First-principles data

We ran vdW-DF-C09 on the (11$\bar{2}$0) surface of SrAl$_{2}$H$_{2}$ (P$\bar{3}$m1, trigonal) (slab thickness = 13.5 Å) and found that its E$_{vac}$ − E$_{F}$ is 3.4 eV.
When the (010) surface of InAuAs2 (C2/m) (7.4 Å film) is calculated with HISS (remark: doubtful), the E$_{vac}$ − E$_{F}$ is 4.7 eV.